Calculated properties

HSE06 run on Mn(BF4)2 (C2/m) finished: calculated Eg^dir = 7.59 eV